compound & case & method & remark & net s spin on the atom (in its PAW sphere) [electrons] & net p spin on the atom (in its PAW sphere) [electrons] & net d spin on the atom (in its PAW sphere) [electrons] \\
\hline
amorphous InGaZnO$_{4}$ cooled from the melt at 270 K/ps & In atom (neighbours O at 2.03, 2.18, 2.19, 2.20, 2.23 and 2.28 Å; nearest metal Ga at 3.11 Å; 4.41 Å from the defect) at an O vacancy holding one H (charge 0; as H on metal; the missing O was bonded to 2 In and 1 Ga; nearest metals In at 2.0 Å, Zn at 2.2 Å, Zn at 2.6 Å, Zn at 2.7 Å and Ga at 2.9 Å) & DFT (r2SCAN) & a learned potential made the glass; it may ionize in a larger cell & 0.004 & 0.002 & 0.001 \\